First-principles data

Task: estimate the r2SCAN result for Mg2RuPt9 in P4/mmm.
Answer: product of resistivity and electron mean free path along the least favourable axis 34.2 ×10⁻¹⁶ Ω m²

Task: estimate the r2SCAN result for WNi9In2 in P4/mmm.
Answer: product of resistivity and electron mean free path along the least favourable axis 69.4 ×10⁻¹⁶ Ω m²

Task: estimate the r2SCAN result for La4Au in I4/mmm.
Answer: product of resistivity and electron mean free path along the least favourable axis 31.8 ×10⁻¹⁶ Ω m² and spin polarization P of the electric current -13 %

Task: estimate the r2SCAN result for La4Rh2Sn in Cc.
Answer: product of resistivity and electron mean free path along the least favourable axis 78.8 ×10⁻¹⁶ Ω m²

Task: estimate the r2SCAN result for La3NiPt3 in Imm2.
Answer: product of resistivity and electron mean free path along the least favourable axis 33.8 ×10⁻¹⁶ Ω m²

Task: estimate the r2SCAN result for PaRuIn in C2/m.
Answer: product of resistivity and electron mean free path along the least favourable axis 46.5 ×10⁻¹⁶ Ω m²

Q: What does r2SCAN give for Ca2Ag9Sn in R-3m?
A: The product of resistivity and electron mean free path along the least favourable axis is 21.3 ×10⁻¹⁶ Ω m².

Task: estimate the r2SCAN result for NiRh3Ga2 in P4/mmm.
Answer: product of resistivity and electron mean free path along the least favourable axis 27.3 ×10⁻¹⁶ Ω m² and spin polarization P of the electric current 44 %